Simulation summary

tetragonal (P42/nmc) HfO2 with Ca on 6.25% of the cation sites and compensating vacancies on 3.12% of the O sites, clamped to the polar phase's (001) plane at -2% biaxial strain, in its own lowest orientation, one quasi-random Hf30Ca2O62 cell by DFT (r2SCAN) (remark: not checked against measurements; the tetragonal cell is distorted, and is tetragonal only on average) → longest pseudocubic lattice parameter 5.155 Å